Sn2PtS5Se in Cm by revTPSS (remark: doubtful: it includes the strain energy of another functional's geometry) → formation energy -0.4 eV/atom
BiF3 in Cmcm, (110) surface, 13.7 Å film by r2SCAN → mean distance to the nearest neighbour 2.194 Å, distance between the film's outermost nuclei 13.10 Å, shortest distance between two atoms 2.132 Å
ditantalum silicide (Ta2Si) in I4/mcm, tetragonal by BEEF-vdW → density of states within about 0.4 eV of the Fermi level 0.598 states/eV per atom
Mg3Sc5MnSi6 in Amm2, orthorhombic, closely spaced dopants by SevenNet-l3i5 (machine-learned potential) → interaction energy of the pair (negative for attraction) -0.202 eV
La2NTe in P4/nmm, tetragonal by MACE-MPA-0 (machine-learned potential) → lowest optical phonon at the zone centre (negative if imaginary) 42.59 cm⁻¹
InSbO3 in R-3, rhombohedral by HSE06+D3(BJ) (remark: doubtful) → hole mass (harmonic mean over directions) 1.609 m_e
defect chalcopyrite zinc aluminum telluride, Cd_Zn, sublattice concentration 1/5 by HSE06 → calculated widest gap near the Fermi level 2.572 eV, calculated gap between filled and empty levels 2.572 eV
Sn2PtSe2S4 in Cm, monoclinic by LAK (remark: doubtful: it includes the strain energy of another functional's geometry) → formation energy -0.4 eV/atom